{"compound": "a-GaZnO (Ga:Zn = 1:2)", "system": "Zn atom (neighbours O at 1.96, 1.98, 1.99 and 2.20 Å; nearest metal Zn at 2.87 Å; 1.9 Å from the defect) at an O vacancy (charge +1; the missing O was bonded to 1 Ga and 2 Zn; nearest metals Ga at 1.7 Å, Zn at 1.9 Å, Zn at 2.3 Å, Ga at 3.0 Å and Ga at 3.5 Å)", "method": "r2SCAN", "remark": "not checked against measurements; a learned potential made the glass; the isotropic part lacks core polarization; this form is never the stable one in HSE06", "A_iso(⁶⁷Zn) [MHz]": 90.0, "smallest-magnitude principal value of the ⁶⁷Zn hyperfine tensor [MHz]": 82.0, "principal value of A(⁶⁷Zn) with the second-largest magnitude [MHz]": 86.0, "⁶⁷Zn hyperfine coupling A_zz (largest-magnitude principal value) [MHz]": 101}
{"compound": "low-density non-crystalline InGaZnO4 (mass density 5.24 g/cm³)", "system": "Zn atom (neighbours O at 1.96, 1.98 and 1.98 Å; nearest metal Zn at 2.94 Å; 1.77 Å from the defect) at an O vacancy (charge +1; the missing O was bonded to 2 Ga and 1 Zn; nearest metals Zn at 1.8 Å, Ga at 1.8 Å, Ga at 2.8 Å, Ga at 3.7 Å and In at 3.9 Å)", "method": "HSE06 on r2SCAN geometries", "remark": "not checked against measurements; a learned potential made the glass; the isotropic part lacks core polarization; this form is never the stable one in HSE06", "A_iso(⁶⁷Zn) [MHz]": 92.0, "smallest-magnitude principal value of the ⁶⁷Zn hyperfine tensor [MHz]": 86.0, "principal value of A(⁶⁷Zn) with the second-largest magnitude [MHz]": 89.0, "⁶⁷Zn hyperfine coupling A_zz (largest-magnitude principal value) [MHz]": 102}
{"compound": "amorphous In-Ga-Zn oxide (In:Ga:Zn = 1:3:6)", "system": "Zn atom (neighbours O at 1.95, 2.04, 2.10 and 2.28 Å; nearest metal Zn at 2.78 Å; 1.68 Å from the defect) at an O vacancy (charge +1; the missing O was bonded to 1 Ga and 3 Zn; nearest metals Zn at 1.7 Å, Zn at 1.7 Å, Zn at 2.5 Å, Ga at 2.8 Å and Zn at 3.1 Å)", "method": "r2SCAN", "remark": "not checked against measurements; a learned potential made the glass; the isotropic part lacks core polarization; this form is never the stable one in HSE06", "A_iso(⁶⁷Zn) [MHz]": 209, "smallest-magnitude principal value of the ⁶⁷Zn hyperfine tensor [MHz]": 200, "principal value of A(⁶⁷Zn) with the second-largest magnitude [MHz]": 203, "⁶⁷Zn hyperfine coupling A_zz (largest-magnitude principal value) [MHz]": 225}
{"compound": "a-InZnO (In:Zn = 1:5)", "system": "Zn atom (neighbours O at 1.90 and 1.93 Å; nearest metal Zn at 2.69 Å; 2.02 Å from the defect) at an O vacancy (charge +1; the missing O was bonded to 1 In and 4 Zn; nearest metals Zn at 2.0 Å, Zn at 2.0 Å, Zn at 2.0 Å, In at 2.5 Å and Zn at 2.7 Å)", "method": "r2SCAN", "remark": "not checked against measurements; a learned potential made the glass; it may ionize in a larger cell; the isotropic part lacks core polarization; this form is never the stable one in HSE06", "A_iso(⁶⁷Zn) [MHz]": 129, "smallest-magnitude principal value of the ⁶⁷Zn hyperfine tensor [MHz]": 121, "principal value of A(⁶⁷Zn) with the second-largest magnitude [MHz]": 126, "⁶⁷Zn hyperfine coupling A_zz (largest-magnitude principal value) [MHz]": 138}
{"compound": "a-GaZnO (Ga:Zn = 1:1)", "system": "Zn atom (neighbours O at 1.89, 1.93, 1.97 and 2.03 Å; nearest metal Zn at 2.96 Å; 5.11 Å from the defect) at an O vacancy holding one H (charge 0; as H on metal; the missing O was bonded to 2 Ga and 1 Zn; nearest metals Ga at 1.9 Å, Ga at 1.9 Å, Zn at 2.0 Å, Ga at 3.6 Å and Ga at 3.6 Å)", "method": "r2SCAN", "remark": "not checked against measurements; a learned potential made the glass; it may ionize in a larger cell; the isotropic part lacks core polarization; this form is never the stable one in HSE06", "A_iso(⁶⁷Zn) [MHz]": 16.3, "smallest-magnitude principal value of the ⁶⁷Zn hyperfine tensor [MHz]": 14.8, "principal value of A(⁶⁷Zn) with the second-largest magnitude [MHz]": 15.8, "⁶⁷Zn hyperfine coupling A_zz (largest-magnitude principal value) [MHz]": 18.5}
{"compound": "a-GaZnO (Ga:Zn = 1:5)", "system": "Zn atom (neighbours O at 1.94, 1.97, 2.01 and 2.08 Å; nearest metal Zn at 2.86 Å; 4.21 Å from the defect) at interstitial H (charge 0; as H on metal; nearest metals Zn at 1.7 Å, Zn at 1.8 Å, Zn at 3.0 Å, Zn at 3.2 Å and Zn at 3.3 Å)", "method": "HSE06 on r2SCAN geometries", "remark": "a learned potential made the glass; the isotropic part lacks core polarization; this form is never the stable one in HSE06", "A_iso(⁶⁷Zn) [MHz]": -10.4, "smallest-magnitude principal value of the ⁶⁷Zn hyperfine tensor [MHz]": -8.8, "principal value of A(⁶⁷Zn) with the second-largest magnitude [MHz]": -10.8, "⁶⁷Zn hyperfine coupling A_zz (largest-magnitude principal value) [MHz]": -11.6}
{"compound": "a-GaZnO (Ga:Zn = 5:1)", "system": "Zn atom (neighbours O at 1.92, 1.94 and 1.97 Å; nearest metal Ga at 3.10 Å; 4.38 Å from the defect) at an O vacancy (charge +1; the missing O was bonded to 3 Ga and 1 Zn; nearest metals Ga at 1.6 Å, Zn at 2.2 Å, Ga at 2.5 Å, Ga at 2.5 Å and Ga at 3.2 Å)", "method": "HSE06 on r2SCAN geometries", "remark": "not checked against measurements; a learned potential made the glass; the isotropic part lacks core polarization; this form is never the stable one in HSE06", "A_iso(⁶⁷Zn) [MHz]": 33.5, "smallest-magnitude principal value of the ⁶⁷Zn hyperfine tensor [MHz]": 32.3, "principal value of A(⁶⁷Zn) with the second-largest magnitude [MHz]": 32.8, "⁶⁷Zn hyperfine coupling A_zz (largest-magnitude principal value) [MHz]": 35.4}
{"compound": "a-GaZnO (Ga:Zn = 2:1)", "system": "Zn atom (neighbours O at 1.98, 1.99, 2.12, 2.12 and 2.27 Å; nearest metal Zn at 2.85 Å; 2.8 Å from the defect) at interstitial H (charge 0; as H on metal; nearest metals Zn at 1.7 Å, Ga at 1.9 Å, Ga at 2.6 Å, Zn at 2.8 Å and Ga at 3.4 Å)", "method": "LAK on r2SCAN geometries", "remark": "a learned potential made the glass; the structure isn't a minimum in HSE06; the isotropic part lacks core polarization; this form is never the stable one in HSE06", "A_iso(⁶⁷Zn) [MHz]": -6.2, "smallest-magnitude principal value of the ⁶⁷Zn hyperfine tensor [MHz]": -6.0, "principal value of A(⁶⁷Zn) with the second-largest magnitude [MHz]": -6.2, "⁶⁷Zn hyperfine coupling A_zz (largest-magnitude principal value) [MHz]": -6.5}